V_O with added F near the a-SiO2/a-InGaZnO4 interface (model 2), distance from interface 2 into the amorphous InGaZnO4: 6.4 Å
functional: r²SCAN
remark: one site in one model; includes a wider rearrangement of the stack; a lower structure may be missing; not checked against measurements
energy to release F to an interstitial site 7.0 Å into amorphous InGaZnO4, Fermi level at the VBM of amorphous InGaZnO4: 0.58 eV
energy to release F to an interstitial site 7.0 Å into amorphous InGaZnO4, Fermi level at mid-gap of amorphous InGaZnO4: 1.12 eV
energy to release F to an interstitial site 7.0 Å into amorphous InGaZnO4, Fermi level at the CBM of amorphous InGaZnO4: 1.12 eV